Computed values

Formula; Symmetry; System; Functional; Remark; Isotropic ⁵⁷Fe hyperfine coupling constant A_iso [MHz]; Iron-57 axial hyperfine constant (A∥ − A_iso)/2 [MHz]
GaN; -; Cd at the Ga position next to Fe at the Ga position, charge -1, spin 5/2, about Cs symmetry, nucleus: Fe with 4 N at 1.90 to 1.99 Å, part of the defect and with the most spin; r2SCAN on HSE06 geometries; "transition-metal guests' couplings missed their lab check; the orbital term is left out, and may be large"; -10.7; -0.22
diamond (C); -; substitutional Fe, charge -1, spin 1/2, about C3v symmetry, nucleus: Fe with 4 C at 1.75 Å, part of the defect and with the most spin; PBEsol on HSE06 geometries; "transition-metal guests' couplings missed their lab check; the orbital term is left out, and may be large"; 1.92; 19.8
3C-SiC; F-43m; Fe on Si's site, 3C polytype, charge +1, spin 1/2, about D2d symmetry, nucleus: Fe with 4 C at 1.89 to 1.90 Å, part of the defect and with the most spin; DD-PBE0 on HSE06 geometries; "transition-metal guests' couplings missed their lab check; the ground state is unsure; may be spin-contaminated; the orbital term is left out, and may be large"; -8.32; 20.4